DFT results

compound	symmetry	functional	E_f [eV/atom]
NiBe	Pm-3m	GGA-PBEsol	-0.49